DFT results

melt-quenched amorphous InGaZnO4 (quench rate 270 K/ps), O atom (bonded to 3 In and 1 Zn; 3.47 Å from the defect) at an O vacancy holding one H (charge -1; as H on metal; the missing O was bonded to 2 In and 2 Zn; nearest metals Zn at 1.8 Å, In at 2.1 Å, Zn at 2.1 Å, In at 2.4 Å and Ga at 3.3 Å) | LAK on r2SCAN geometries (remark: such values missed their lab check; a learned potential made the glass; it may ionize in a larger cell; metals trap two of the electrons, and in HSE06 such forms are almost never as stable as charge +1) | ¹⁷O QCC (C_Q): 3.32 MHz
SiH4 adsorbed on α-cristobalite SiO2(101) with 4.9 OCH3 per nm², coverage 0.61 per nm², intact | rev-vdW-DF2//r2SCAN+rVV10 (remark: not checked against measurements) | E_slab+ads − E_slab − E_ads,free: -0.20 eV